Task: estimate the r²SCAN+rVV10 result for NH2 adsorbed on monolayer MoSe2 (freestanding) (intact molecule, surface coverage 0.66 nm^-2).
Answer: minimum nonbonded N(ads)···Se(surf) distance 2.79 Å and largest change in d(N–H) from the free to the adsorbed molecule 0.001 Å